Crystal; Symmetry; Case; Theory; Remark; Formation energy with Fermi level in mid gap [eV]
BiScO3; C2/c; antisite scandium on the bismuth sublattice, growth conditions most conducive to defect formation; r2SCAN with HSE06 band edges; further charges may be stable; 1.25
chalcopyrite CdGeAs2; I-42d; As on Ge's site, in the growth that favours it most; r2SCAN+rVV10 with HSE06 band edges; -; 0.71
Bi6TeO12; R-3; lead incorporated on the bismuth sublattice, growth conditions most conducive to defect formation; r2SCAN+rVV10 with HSE06 band edges; further charges may be stable; 0.23
Cs2ZrF6; P-3m1; erbium incorporated on the zirconium sublattice, growth conditions most conducive to defect formation; r2SCAN with HSE06 band edges; further charges may be stable; -0.74